Calculated properties

triclinic K$_2$Mo$_2$O$_7$ in P$\bar{1}$, No. 2, (100) slab, terminated by O over O and O, from the bulk band edges
functional: DFT-r2SCAN
E$_{vac}$ − E$_{CBM}$: 3.7 eV

hexagonal GaP, (21$\bar{3}$0) slab, terminated by GaP over GaP, from the bulk band edges
functional: DFT-r2SCAN
E$_{vac}$ − E$_{CBM}$: 3.6 eV
lab value: GaP (F-43m): electron affinity 3.61 eV

kesterite Cu$_2$BeSnSe$_4$, (102) slab, terminated by Se over Cu$_2$BeSnSe, from the bulk band edges
functional: DFT-HSE06
E$_{vac}$ − E$_{CBM}$: 4.7 eV

monoclinic GeSi$_2$S$_6$ in C2/c, No. 15, (11$\bar{1}$) slab, terminated by S over S and SiS, from the bulk band edges
functional: DFT-r2SCAN
E$_{vac}$ − E$_{CBM}$: 4.2 eV

corundum-type Mg$_4$Ta$_2$O$_9$, (10$\bar{1}$1) slab, terminated by O (out of 3 O) over Mg (out of Mg$_2$Ta), O (out of 3 O), 2 O (out of 3 O), MgTa (out of Mg$_2$Ta), 2 O (out of 3 O) and Mg$_2$Ta, from the bulk band edges
functional: DFT-r2SCAN
E$_{vac}$ − E$_{CBM}$: 2.3 eV

tetragonal Ca$_4$As$_2$S in I$\bar{4}$2d, No. 122, (100) slab, terminated by half a layer of Ca over 2 S, from the bulk band edges
functional: DFT-HSE06
E$_{vac}$ − E$_{CBM}$: 1.3 eV

C13H13AgN4O3S(010) surface in P-1, terminated by H over 2 H and C, from the bulk band edges
functional: r2SCAN+rVV10
E$_{vac}$ − E$_{CBM}$: 3.1 eV

triclinic Cu$_5$O$_4$(PO$_4$)$_2$ in P$\bar{1}$, No. 2, (120) slab, terminated by half a layer of O over O, half a layer of O and CuO$_2$P, from the bulk band edges
functional: DFT-r2SCAN
E$_{vac}$ − E$_{CBM}$: 7.0 eV

tetragonal ordered Mg$_{0.5}$Cd$_{0.5}$GeAs$_2$ in I$\bar{4}$, No. 82, (110) slab, terminated by As over CdGe, from the bulk band edges
functional: r2SCAN+rVV10
E$_{vac}$ − E$_{CBM}$: 4.5 eV

RbInS2 in C2/c, (001) surface, ending in S over Rb, from the bulk band edges
functional: r2SCAN+rVV10
E$_{vac}$ − E$_{CBM}$: 3.0 eV

orthorhombic PbZrF$_6$ in Cmme, No. 67, (001) slab, terminated by Pb over 4 F, from the bulk band edges
functional: DFT-HSE06
E$_{vac}$ − E$_{CBM}$: 0.3 eV

tetragonal Tl$_2$HgSnSe$_4$ in I$\bar{4}$2m, No. 121, (110) slab, terminated by half a layer of Tl over Se, from the bulk band edges
functional: DFT-HSE06
E$_{vac}$ − E$_{CBM}$: 3.4 eV

orthorhombic Hg(OH)F in P2$_1$2$_1$2$_1$, No. 19, (001) slab, terminated by Hg over OHF, from the bulk band edges
functional: DFT-HSE06
E$_{vac}$ − E$_{CBM}$: 4.5 eV

NiCoCr4S8 in F-43m, (100) surface, ending in Cr2S4 over Co, Cr2S4 and Ni, from the bulk band edges
functional: DFT-r2SCAN
E$_{vac}$ − E$_{CBM}$: 5.7 eV

MgBe2S3 in Cc, (010) surface, ending in MgBeS over S, from the bulk band edges
functional: DFT-HSE06
E$_{vac}$ − E$_{CBM}$: 2.5 eV

rhombohedral Ca$_3$NiMnO$_6$ in R$\bar{3}$c, No. 167, (10$\bar{1}$1) slab, terminated by Ca over O, from the bulk band edges
functional: DFT-HSE06
E$_{vac}$ − E$_{CBM}$: 1.3 eV

Sr2Mg(BO3)2 in C2/m, (001) surface, ending in Sr over 2 O, from the bulk band edges
functional: DFT-r2SCAN
E$_{vac}$ − E$_{CBM}$: -1.1 eV

tetragonal Li$_2$SrGeS$_4$ in I$\bar{4}$2m, No. 121, (100) slab, terminated by 2 S over Li$_2$SrGe, from the bulk band edges
functional: DFT-r2SCAN
E$_{vac}$ − E$_{CBM}$: 4.2 eV

rhombohedral CsGdS$_2$ in R$\bar{3}$m, No. 166, (0001) slab, terminated by half a layer of Cs over S, from the bulk band edges
functional: DFT-HSE06
E$_{vac}$ − E$_{CBM}$: -0.7 eV

α-CsB$_5$O$_8$, (001) slab, terminated by half a layer of O over 2 O, half a layer of B, B, half a layer of B, half a layer of O and O, from the bulk band edges
functional: DFT-r2SCAN
E$_{vac}$ − E$_{CBM}$: 2.1 eV

orthorhombic KY$_2$CuS$_4$ in Cmcm, No. 63, (130) slab, terminated by half a layer of Cu over K, from the bulk band edges
functional: DFT-r2SCAN
E$_{vac}$ − E$_{CBM}$: 3.1 eV

Ag2CdZn3Ga2S8 in P1, (001) surface, ending in AgGaS2 over S, from the bulk band edges
functional: DFT-HSE06
E$_{vac}$ − E$_{CBM}$: 3.9 eV

bixbyite In$_2$O$_3$, (110) slab, terminated by InO$_2$ over In$_2$O$_2$, from the bulk band edges
functional: DFT-r2SCAN
E$_{vac}$ − E$_{CBM}$: 4.7 eV
lab value: In2O3 (Ia-3): electron affinity 4.3 eV

tetragonal ordered Sr$_{0.8}$Ca$_{0.2}$Te in I4/mmm, No. 139, (112) slab, terminated by half a layer of CaTe over SrTe, from the bulk band edges
functional: DFT-HSE06
E$_{vac}$ − E$_{CBM}$: 2.5 eV